{"compound": "WRh2Ni", "space_group": "I4/mmm", "method": "GGA-PBEsol", "DOS within ~0.4 eV of E_F [states/eV per atom]": 0.922}
{"compound": "VWO4", "space_group": "P21/m", "system": "4/4 superlattice", "method": "GGA-PBEsol", "mean atomic volume [Å³/atom]": 11}
{"compound": "cubic perovskite BaNbO3", "space_group": "Pm-3m", "method": "SCAN+rVV10", "DOS within ~0.4 eV of E_F [states/eV per atom]": 0.249}
{"compound": "PdGa", "space_group": "Pm-3m", "method": "rev-vdW-DF2", "DOS within ~0.4 eV of E_F [states/eV per atom]": 0.350, "shear modulus (VRH average) [GPa]": 24.67, "E_Hill [GPa]": 69.89, "C11 [GPa]": 156.3, "C12 [GPa]": 131.1, "C44 [GPa]": 38.58}
{"compound": "Sb2S2Te", "system": "sheet, two layers, parallel, S over Te", "method": "r2SCAN+D3(BJ)", "electron affinity [eV]": 4.8}
{"compound": "SiP (silicon phosphide)", "system": "nanosheet, parallel-stacked bilayer, P on top of Si", "method": "vdW-DF3-opt2", "computed minimum vertical band gap [eV]": 1.915}
{"compound": "Ag6InSn", "space_group": "Cmme", "system": "2/2 superlattice", "method": "r²SCAN", "density [g/cm3]": 9.812, "mean nearest-neighbour distance [Å]": 2.960, "a-axis lattice constant [Å]": 5.973, "unit-cell parameter b [Å]": 8.366, "unit cell dimension c [Å]": 11.93, "In–neighbour distance averaged over the 12 closest atoms [Å]": 2.967}
{"compound": "TaTi", "space_group": "P4/mmm", "system": "3 + 3 superlattice", "method": "WC", "computed E_gap [eV]": 0.0}